Computed values

We ran DFT-r2SCAN on B19 VPt and found that its maximum on-site magnetic moment is 1.33 μ_B, its volume magnetization μ$_{0M}$ is 0.00 T, its magnitude of the spin polarization at the Fermi level is 0.00 % and its energy gain of the FM state over the most stable alternative spin configuration is -121.2 meV per magnetic atom.
We ran DFT-r2SCAN on CoPb [P6$_3$/mmc] (remark: the magnetic order is undecided) and found that its maximum on-site magnetic moment is 1.45 μ_B, its volume magnetization μ$_{0M}$ is 0.00 T, its magnitude of the spin polarization at the Fermi level is 0.00 % and its energy gain of the FM state over the most stable alternative spin configuration is -2 meV per magnetic atom.
We ran DFT-PBEsol on ScZrFe$_3$Ru [R3m] and found that its maximum on-site magnetic moment is 1.73 μ_B, its volume magnetization μ$_{0M}$ is 0.64 T, its magnitude of the spin polarization at the Fermi level is 10 % and its energy gain of the FM state over the most stable alternative spin configuration is 8 meV per magnetic atom.
When Mn$_2$Ti$_3$N$_5$ [P4/mmm] is calculated with DFT-r2SCAN, the maximum on-site magnetic moment is 3.49 μ_B, the volume magnetization μ$_{0M}$ is 0.00 T, the magnitude of the spin polarization at the Fermi level is 0.00 % and the energy gain of the FM state over the most stable alternative spin configuration is -66 meV per magnetic atom.
We ran DFT-r2SCAN on Hf$_2$VN$_4$ [P6$_3$/mmc] (remark: the magnetic order is undecided) and found that its maximum on-site magnetic moment is 0.89 μ_B, its volume magnetization μ$_{0M}$ is 0.14 T, its magnitude of the spin polarization at the Fermi level is 90 % and its energy gain of the FM state over the most stable alternative spin configuration is 1 meV per magnetic atom.
We ran r2SCAN+rVV10 on Zr$_3$O$_7$ [P$\bar{1}$] and found that its maximum on-site magnetic moment is 0.57 μ_B, its volume magnetization μ$_{0M}$ is 0.03 T and its energy gain of the FM state over the most stable alternative spin configuration is -12 meV per magnetic atom.
When Cu$_3$NiO$_6$ [R3] is calculated with DFT-HSE06, the maximum on-site magnetic moment is 1.52 μ_B and the volume magnetization μ$_{0M}$ is 0.13 T.
We ran DFT-r2SCAN on SrMnO$_2$ [P6$_3$mc] and found that its maximum on-site magnetic moment is 3.79 μ_B, its volume magnetization μ$_{0M}$ is 0.00 T and its energy gain of the FM state over the most stable alternative spin configuration is -59 meV per magnetic atom.
When YNiNbO5 [Pbam] is calculated with r2SCAN+U, the maximum on-site magnetic moment is 1.66 μ_B, the volume magnetization μ$_{0M}$ is 0.00 T and the energy gain of the FM state over the most stable alternative spin configuration is -4 meV per magnetic atom.
Experiment gives CuMnRhO4 (spinel, Fd-3m) a saturation moment per atom of 0.336 μB. We ran HSE06+D3 on CuMnRhO4 [Imma] and found that its maximum on-site magnetic moment is 2.75 μ_B, its volume magnetization μ$_{0M}$ is 0.49 T and its energy gain of the FM state over the most stable alternative spin configuration is 1 meV per magnetic atom.
We ran r2SCAN+U on Cs$_4$Na$_2$Cu$_5$AlF$_{24}$ [P$\bar{1}$] and found that its maximum on-site magnetic moment is 1.22 μ_B, its volume magnetization μ$_{0M}$ is 0.04 T and its energy gain of the FM state over the most stable alternative spin configuration is -77 meV per magnetic atom.
We ran r2SCAN+rVV10 on MoMn$_3$AlAs$_4$ [Pmn2$_1$] and found that its maximum on-site magnetic moment is 3.76 μ_B, its volume magnetization μ$_{0M}$ is 0.80 T, its magnitude of the spin polarization at the Fermi level is 6 % and its energy gain of the FM state over the most stable alternative spin configuration is 12 meV per magnetic atom.
We ran DFT-r2SCAN on Ac8Ru4O19 [P-4] and found that its maximum on-site magnetic moment is 1.79 μ_B, its volume magnetization μ$_{0M}$ is 0.00 T and its energy gain of the FM state over the most stable alternative spin configuration is -64 meV per magnetic atom.
When CaGd4Y11Ru4I20 [P1] is calculated with DFT-r2SCAN (remark: the magnetic order is undecided), the maximum on-site magnetic moment is 7.05 μ_B, the volume magnetization μ$_{0M}$ is 0.12 T and the energy gain of the FM state over the most stable alternative spin configuration is -5.4 meV per magnetic atom.
When MgCrSi [P4/nmm] is calculated with DFT-PBEsol, the maximum on-site magnetic moment is 1.26 μ_B, the volume magnetization μ$_{0M}$ is 0.00 T, the magnitude of the spin polarization at the Fermi level is 0.00 % and the energy gain of the FM state over the most stable alternative spin configuration is -36 meV per magnetic atom.
When Hf$_2$Ti$_2$Mn$_6$BeSi [P$\bar{3}$m1] is calculated with DFT-r2SCAN, the maximum on-site magnetic moment is 2.97 μ_B, the volume magnetization μ$_{0M}$ is 0.00 T and the magnitude of the spin polarization at the Fermi level is 0.00 %.
When Co$_3$In$_2$P$_4$ [Pmc2$_1$] is calculated with r2SCAN+rVV10, the maximum on-site magnetic moment is 0.35 μ_B, the volume magnetization μ$_{0M}$ is 0.00 T, the magnitude of the spin polarization at the Fermi level is 0.00 % and the energy gain of the FM state over the most stable alternative spin configuration is -4 meV per magnetic atom.
We ran r2SCAN+U+rVV10 on GeW$_2$O$_7$ [C2] (remark: the magnetic order is undecided) and found that its maximum on-site magnetic moment is 0.37 μ_B, its volume magnetization μ$_{0M}$ is 0.00 T and its energy gain of the FM state over the most stable alternative spin configuration is -6 meV per magnetic atom.
We ran DFT-r2SCAN on FePd$_2$ [I4/mmm] and found that its maximum on-site magnetic moment is 3.45 μ_B, its volume magnetization μ$_{0M}$ is 1.09 T, its magnitude of the spin polarization at the Fermi level is 53 % and its energy gain of the FM state over the most stable alternative spin configuration is 31 meV per magnetic atom.
We ran r2SCAN+U on CdMn3Ti2O8 [Imm2] and found that its maximum on-site magnetic moment is 4.15 μ_B, its volume magnetization μ$_{0M}$ is 0.00 T and its energy gain of the FM state over the most stable alternative spin configuration is -30.3 meV per magnetic atom.
When CoAlB [C2/m] is calculated with DFT-r2SCAN, the maximum on-site magnetic moment is 1.07 μ_B, the volume magnetization μ$_{0M}$ is 0.05 T and the magnitude of the spin polarization at the Fermi level is 0.00 %.
When Cu$_2$Si$_2$O$_7$ [R3] is calculated with r2SCAN+U (remark: the magnetic order is undecided), the maximum on-site magnetic moment is 1.20 μ_B, the volume magnetization μ$_{0M}$ is 0.15 T and the energy gain of the FM state over the most stable alternative spin configuration is -12 meV per magnetic atom.
When Mn$_6$CrO$_7$ [C2/m] is calculated with r2SCAN+U, the maximum on-site magnetic moment is 4.22 μ_B, the volume magnetization μ$_{0M}$ is 0.00 T and the energy gain of the FM state over the most stable alternative spin configuration is -78 meV per magnetic atom.
When ZnFeIn$_2$Ga$_2$O$_7$N [Cm] is calculated with r2SCAN+U, the maximum on-site magnetic moment is 3.97 μ_B, the volume magnetization μ$_{0M}$ is 0.00 T and the energy gain of the FM state over the most stable alternative spin configuration is -10 meV per magnetic atom.